formula, system, method, remark, result
α-quartz O₂Si, "B–Cu complex (B_Si–Cuᵢ), spin state with total moment 1 μB for defect charge -1 and 0 μB for defect charge -2, metastable form of the defect at charge -2", DFT (r2SCAN), one charge is never the lowest (negative U); such energies were too low in their lab check, "E_opt (vertical), electron photoionization to the conduction band from charge -2 2.38 eV; vertical emission energy for radiative capture of a hole by the defect in charge state -2 4.22 eV"
Si vacancy near the interface of coherently strained Ge on Si(001), "3.4 Å deep on the Si side of interface 1, 4 Si bonds at the site", hybrid DFT (HSE06), one site in one model; one charge is only metastable; a nearby site is lower; a lower state of another sort isn't counted; the defect moves or rebonds away from this site; this method missed its lab check, "Et − Ev (0/-1), Ge -0.23 eV; thermodynamic transition level (0/-1), energy below the conduction band minimum of Ge 0.68 eV; Et − Ev (0/-1), Si 0.73 eV; thermodynamic transition level (0/-1), energy below the conduction band minimum of Si 0.39 eV; Et − Ev (-1/-2), Ge -0.11 eV; thermodynamic transition level (-1/-2), energy below the conduction band minimum of Ge 0.56 eV"
Si-I, "interstitial C, net spin moment: 0 μB for charge 0, 1 μB for charge -1", DD-r2SCAN, such values missed their lab check, "vertical transition energy for radiative electron capture, initial charge state 0 0.14 eV; E_opt (vertical), electron photoionization to the conduction band from charge -1 0.37 eV; vertical emission energy for radiative capture of a hole by the defect in charge state -1 0.78 eV; optical ionization energy (vertical) for hole detrapping from charge 0 1.01 eV"
m-O₂Zr, "vanadium-on-Zr substitution, charge +2, spin 1/2, about C1 symmetry, nucleus: Zr with 7 O at 2.01 to 2.32 Å, 2.15 Å from the atom with the most spin", r2SCAN on HSE06 geometries, "hardly checked against measurements for such a metal; a lower, rearranged state exists; the isotropic part is numerically unsure by about 3 MHz; the isotropic part lacks core polarization; in a test radical the isotropic part was over 25% off the all-electron value", ⁹¹Zr Fermi contact term A_iso 10.4 MHz
amorphous indium gallium zinc oxide with an atomic ratio of In:Ga:Zn = 2:3:1, "O atom (bonded to 1 In and 2 Ga; 2.53 Å from the defect) at an O vacancy (charge +2; the missing O was bonded to 2 In and 1 Ga; nearest metals In at 1.7 Å, Ga at 2.1 Å, In at 2.5 Å, Ga at 2.8 Å and Zn at 3.0 Å)", LAK on r2SCAN geometries, such values missed their lab check; a learned potential made the glass; includes a lasting rearrangement of the glass, C_Q(¹⁷O) 6.32 MHz
the reaction MoH2Cp2* → MoH2(cyclo[CCHCHCHCH])(Cp)* + H* on Mo(110) precovered with 11.4 H per nm², 1.75 nm² cell, rev-vdW-DF2, "this method missed its lab check on clean surfaces' barriers; an adsorbate's ring lies on the surface, and has nearly left its metal; an adsorbed state may be short-lived; the barrier may be far too high, as the path may not begin at the reactant's lowest pose", activation energy from the adsorbed reactant 1.15 eV
gaseous GaCl2(NSi2H6), name: dichloro(disilylamido)gallium, G0W0@ωB97X-D3(BJ)//ωB97X-D3(BJ), not checked against measurements, "BE of occupied level 14 (levels counted from the highest, degeneracies grouped) 18.7 eV; BE of occupied level 15 (levels counted from the highest, degeneracies grouped) 24.8 eV; BE of occupied level 16 (levels counted from the highest, degeneracies grouped) 25.2 eV; BE of occupied level 17 (levels counted from the highest, degeneracies grouped) 25.9 eV; BE of occupied level 18 (levels counted from the highest, degeneracies grouped) 27.8 eV; BE of occupied level 19 (levels counted from the highest, degeneracies grouped) 27.8 eV"
"aqueous Si(SiH₃)₃-H + H2O reaction (Si-H cleavage, Si cluster model)", "neat H₂O, 6 added explicit H₂O, associative route other than the lowest-lying one located", ωB97M-V/SMD//B3LYP-D4, this method missed its lab check, Gibbs free energy barrier at 25 °C (largest rise from the reactants or any preceding minimum) 148.6 kJ mol⁻¹